First-principles data

## initially bare amorphous InGaZnO4 surface after substitution of 2 Br for each of 0.9 O atoms per nm², 1.16 nm² surface cell
r²SCAN+rVV10 results
remark: from a provisional projection; one patch of a glass that a learned potential made
mean ICOHP of the intact back bonds to O before the modification (surface Zn bonded to 1 Br of the added atoms): -1.87 eV
mean ICOHP of the intact back bonds to O after the modification (surface Zn bonded to 1 Br of the added atoms): -1.83 eV

## amorphous In-Zn oxide (In:Zn = 2:1), O atom (bonded to 3 In; 1.85 Å from the defect) at interstitial H (charge +1; as a hydroxyl; nearest metals In at 2.6 Å, Zn at 2.6 Å, In at 2.7 Å, In at 3.1 Å and In at 3.2 Å)
r2SCAN results
remark: such values missed their lab check; a learned potential made the glass; includes a lasting rearrangement of the glass
quadrupole coupling C_Q of ¹⁷O: 4.06 MHz
field-gradient asymmetry η: 0.62

## electron-impact ion-pair formation from gas-phase LaO(OH) giving La(OH)⁺ and O⁻
CCSD(T)//ωB97X-D3(BJ) results
remark: not checked against measurements
thermochemical threshold energy at 0 K: 11.28 eV

## electron-impact cracking of TeOCl2 gas to TeOCl⁺ + Cl + 2e⁻
r²SCAN-D4//ωB97X-D3(BJ) results
remark: not checked against measurements
thermochemical threshold energy at 0 K: 11.84 eV

## BeO (space group P63mc), I1 stacking fault on (0001), under 2% compressive biaxial strain in the plane
PBEsol on r²SCAN geometries results
remark: not checked against measurements
fault energy: 23.5 mJ/m²

## Cu(111) (clean surface), bis(cyclopentadienyl)ruthenium adsorbed on a full inhibitor layer of ethanol (bound by EtOH → C2H5O* + ½ H2; 4.7 per nm²), 1.48 nm² supercell
r²SCAN+rVV10 results
remark: the inhibitors move aside, over an unknown barrier
shortest distance from the molecule's C to an inhibitor's H: 2.58 Å
height of the precursor's Ru above the undisturbed layer's top heavy atom: 2.5 Å
net Bader charge of the adsorbed molecule: 0.00 e

## CH2-bridged OSG (SiCOH) with CH2 at 25% of the bridging sites (modeled as Si32C16O48H32), reaction Si-O + NH3 → Si-NH2 + H-O of one molecule with one Si-O bond, at a typical Si–O–Si linkage of 131°, breaking bond 1.64 Å, target Si bonded to 2 O and 2 C, leaving O to 2 Si
r²SCAN+rVV10 results
remark: not checked against measurements; the glass is a bond-switching model
energy of the molecule beside the bond before it reacts (relative to the free gas and the empty glass): -0.27 eV

## orthorhombic ReAl6 (space group Cmcm), aluminum monovacancy (V_Al)
r2SCAN results
remark: not checked against measurements
migration volume (along a): -1.2 Å³
Vineyard attempt frequency (along a): 3.5 THz
magnitude of the saddle's imaginary frequency (along a): 2.4 THz